DFT (r2SCAN) predicts that ordered Mg0.5Cd0.25Zn0.25Te (space group #25) (under +1.12% shear between [010] and [100]) has a strain energy per atom of 0.122 meV/atom and a shear stress τ of 0.106 GPa. MACE-MPA-0 (machine-learned potential) predicts that YMgAl4 (space group F-43m) (remark: without LO-TO splitting) has a top zone-centre optical mode of 352 cm-1. DFT-PBEsol gives ZrMoNiSi3 (space group #38) a wavenumber of the lowest-lying optical phonon at the Brillouin zone centre (negative if imaginary) of 145.2 cm-1. DFT-PBEsol predicts that ordered Cd0.5Hg0.25Zn0.25Te (space group #8) has a hole eff. mass (directional harmonic avg.) of 0.081 m_0, a Hill shear modulus of 15.93 GPa, a VRH Young's modulus of 42.58 GPa, a Poisson's ratio (Voigt–Reuss–Hill average) of 0.336 and a longitudinal wave velocity of the polycrystalline aggregate of 3.181 km s⁻¹. hybrid DFT (HSE06) gives TaNi5 (space group #189) (-4.5% uniaxial strain parallel to [0001]) (remark: without LO-TO splitting) a top zone-centre optical mode of 337 cm-1. optB86b-vdW gives ordered Cd0.25Zn0.75S0.75Se0.25 (space group #160) a calculated minimum direct energy gap of 1.165 eV. hybrid DFT (HSE06) gives MoPtTe4 (space group P-3m1) a magnetization M of 0.40 μB per atom. hybrid DFT (HSE06) gives La2Zn2AsSbO2 (space group P4mm) (+1.6% biaxial strain in the (001) plane) a calculated bandgap energy of 0.79 eV. LDA+SOC predicts that NbSnS2Se2 (space group #187) (pressure: 0.5 GPa) has a DOS within ~0.2 eV of EF of 0.580 states/eV per atom. MS0 gives SrNi2In3 (space group P6/mmm) a DOS within ~0.2 eV of EF of 0.685 states/eV per atom. LC-ωPBE predicts that MgVO2 (space group #12) has a calculated bandgap energy of 8.65 eV. hybrid DFT (HSE06) gives V2FeW (space group #123) a DOS within ~0.4 eV of EF of 0.315 states/eV per atom and a maximum zone-centre vibrational frequency of the computational cell of 334.9 cm-1. WC predicts that NbNiGe (space group #129) (fixed ZrNiGe cell) has a calculated bandgap energy of 0.00 eV. DFT (r2SCAN) gives Ni2Ga2Al (space group #164) (biaxially strained by -0.5% in the (0001) plane) an average volume per atom of 13.4 Å^3/atom. DFT (r2SCAN) predicts that CuPt-ordered Ga2PAs (space group R3m) (+0.5% biaxial strain in the (0001) plane) has a strain energy per atom of 0.536 meV/atom and an average of the two in-plane principal stresses (tension taken as positive) of 0.926 GPa. DFT (r2SCAN) predicts that CsTaOCl4 (space group #5) (remark: doubtful: two programs disagree under PBEsol) has a length of lattice vector a of 12.62 angstrom. DFT (LDA) predicts that Sr2PtPd (space group #225) has an average volume per atom of 23.0 Å^3/atom. BEEF-vdW predicts that Pt2AuCu2 (space group #12) has an average volume per atom of 15.1 Å^3/atom. hybrid DFT (HSE06) gives Cs3HF2 (space group P-3m1) a calculated bandgap energy of 4.21 eV. rVV10 predicts that PtPdTe3S (space group P3m1) has an average volume per atom of 24.1 Å^3/atom. revTPSS gives Ni2BiPTe2 (space group #6) a DOS within ~0.4 eV of EF of 0.470 states/eV per atom. LAK gives MgLuNO (space group P4/mmm) an enthalpy of formation of -2.35 eV atom⁻¹. DFT (r2SCAN) gives YZnGa (space group #186) a DOS within ~0.2 eV of EF of 0.139 states/eV per atom. r2SCAN+D3(BJ)-ATM gives ordered Mg0.4Cd0.6O (space group #44) (remark: doubtful: it includes the strain energy of another functional's geometry) an enthalpy of formation of -1.83 eV atom⁻¹.